Calculated properties

Compound; Symmetry; Case; Method; Remark; Principal value of A(²⁵Mg) with the lowest magnitude [MHz]; Magnesium-25 hyperfine interaction along the principal axis of second-strongest coupling [MHz]; ²⁵Mg principal hyperfine coupling constant of largest magnitude [MHz]
α-quartz silicon(IV) oxide; P3₂21, no. 154; Mg-Mg pair (Mg_Si–Mg_Si), charge -1, spin 1/2, about C1 symmetry, nucleus: Mg with 4 O at 1.84 to 2.20 Å, part of the defect, 4.64 Å from the atom with the most spin; HSE; the isotropic part lacks core polarization; 0.04; 0.04; -0.08
corundum (aluminum(III) oxide); -; Zn-Mg pair (Zn_Al–Mg_Al), charge 0, spin 1, about C1 symmetry, nucleus: Mg with 6 O at 1.93 to 2.07 Å, part of the defect, 1.99 Å from the atom with the most spin; HSE; the isotropic part lacks core polarization; 1.55; 1.74; 2.03
β-Ga2O3; C2/m; Fe on Ga's site next to Mg on Ga's site, charge +1, spin 3/2, on the Ga site with 6 O at a mean 2.00 Å and the Ga site with 6 O at a mean 2.00 Å, about C1 symmetry, nucleus: Mg with 6 O at 1.97 to 2.20 Å, part of the defect, 3.08 Å from the atom with the most spin; HSE; "the ground state is unsure; the isotropic part lacks core polarization"; -0.40; -0.40; -1.13
magnesium monoxide; -; Cu on the Mg site (Cu_Mg), charge +1, spin 1, about Oh symmetry, nucleus: Mg with 6 O at 2.08 to 2.11 Å, 2.98 Å from the atom with the most spin, mean of 12 alike; HSE; the isotropic part lacks core polarization; 0.21; 0.53; 0.59